Crystal & System & Method & Remark & Result \\
\hline
non-crystalline In–Ga–Zn oxide with [In]:[Ga]:[Zn] = 10:1:1 & O atom (bonded to 4 In at 2.10 to 2.58 Å), undefected host, quenched structure no. 2 & r²SCAN & such values missed their lab check; a learned potential made the glass & ¹⁷O quadrupole coupling constant (C_Q) -2.99 MHz; asymmetry parameter η of the electric field gradient tensor 0.82 \\
non-crystalline In–Ga–Zn oxide with [In]:[Ga]:[Zn] = 3:1:2 & O atom (bonded to 2 In and 1 Zn; 3.81 Å from the defect) at an O vacancy (charge +2; the missing O was bonded to 2 In and 2 Zn; nearest metals Zn at 2.1 Å, In at 2.4 Å, In at 2.5 Å, Zn at 2.5 Å and In at 3.2 Å) & HSE06 on r2SCAN geometries & such values missed their lab check; a learned potential made the glass; the sign means little, as η is near 1 & ¹⁷O quadrupole coupling constant (C_Q) -3.55 MHz \\